We ran DFT-PBEsol on the (100) surface plane of Sr$_2$ZrTiO$_6$ (I4/m) (8.4 Å thick film) and found that its average nearest-neighbor distance is 2.040 angstrom, its film thickness measured between the outermost atomic centers is 7.622 angstrom and its minimum atomic pair distance r$_{min}$ is 1.760 angstrom.